r2SCAN meta-GGA run on LaRu2P2 (I4/mmm), Te substituting for P, 1 in 10 finished: DOS near E_F (about ±0.4 eV) = 0.464 states/eV per atom
DFT (PBE) run on Heusler InCu2Sc, Pb at the In position, substituted fraction x = 1/8 finished: DOS near E_F (about ±0.4 eV) = 0.344 states/eV per atom
RPBE run on C15 ZrV2 (Fd-3m) finished: DOS near E_F (about ±0.4 eV) = 1.841 states/eV per atom
LDA (VWN) run on Nb3Hf5C8 (P4/mmm, #123), P at the C position (site 5 of 5), 12.5% P doping finished: DOS near E_F (about ±0.4 eV) = 0.277 states/eV per atom
PW91 run on ZnLi3 (Fm-3m, #225) finished: DOS near E_F (about ±0.4 eV) = 0.429 states/eV per atom
LDA (VWN) run on Pd6CoNi (P4/mmm, #123) finished: DOS near E_F (about ±0.4 eV) = 1.503 states/eV per atom, spin polarization P close to the Fermi level = -44.26 %, maximum site-projected spin moment = 2.031 Bohr magnetons
optB86b-vdW run on Ge2SiC (Cm, #8) finished: DOS near E_F (about ±0.4 eV) = 0.081 states/eV per atom
DFT (PBEsol) run on lacunar spinel Nb4GaSe8, Te at the Se position (3-fold site), 12.5% Te doping (remark: doubtful) finished: DOS near E_F (about ±0.4 eV) = 0.470 states/eV per atom